DFT results

gaseous Mn(SiH3)(CO)4⁺, doublet, rearranged, cation of: tetracarbonyl(silyl)manganese | ωB97X-D3(BJ) | manganese–silicon distance: 2.222 angstrom | shortest Mn–C interatomic distance: 1.872 angstrom